DFT results

## 4H-SiC [P63mc], Pt on Si's site, 4H polytype, charge +1, spin 1/2, on the hexagonal site of Si, about Cs symmetry, nucleus: C with 3 Si at 1.86 to 1.87 Å and 1 Pt at 2.07 Å, 2.07 Å from the atom with the most spin
HSE06 results
isotropic HFCC for ¹³C: 45.0 MHz
dipolar ¹³C hyperfine coupling constant T (A∥ = a_iso + 2T): 23.8 MHz
local spin population from Voronoi analysis: 0.251 electrons
s-orbital spin population in the atom's PAW sphere: 0.010 electrons
PAW-sphere p spin population of the atom: 0.129 electrons

## C [Fd-3m], Y on C's site, charge 0, spin 1/2, about Cs symmetry, nucleus: C with 4 C at 1.50 to 1.56 Å, 2.16 Å from the atom with the most spin, mean of 2 alike
PBEsol on HSE06 geometries results
isotropic HFCC for ¹³C: 7.53 MHz
dipolar ¹³C hyperfine coupling constant T (A∥ = a_iso + 2T): 1.44 MHz
local spin population from Voronoi analysis: 0.010 electrons